Computed values

[DFT (r2SCAN)] Ga5Rh (I4/mcm): resistivity at 300 K = 67 μΩ cm
[DFT (r2SCAN)] MoTc2Si (P4/mmm): resistivity at 300 K = 26 μΩ cm
[DFT (r2SCAN)] B8Os3Ti (P63/mmc): resistivity at 300 K = 11 μΩ cm
[DFT (r2SCAN)] AuCdPd2 (P4/mmm): resistivity at 300 K = 3 μΩ cm
[DFT (r2SCAN)] CaScAlSi2 (Pnma): resistivity at 300 K = 30 μΩ cm
[DFT (r2SCAN)] AgDyRhSc (F-43m): resistivity at 300 K = 16 μΩ cm
[DFT (r2SCAN)] KNaO6TaW (P4bm): resistivity at 300 K = 19 μΩ cm
[DFT (r2SCAN)] CaCo2Si2 (I4/mmm): resistivity at 300 K = 12 μΩ cm